Calculated properties

## In4GeS3 in I4/mmm, neutral indium-site vacancy (next to 2 Ge and 4 S), 32 atoms per supercell
DFT (LDA) results
near-Fermi-level density of states (DOS, window half-width ≈ 0.4 eV): 0.252 states/eV per atom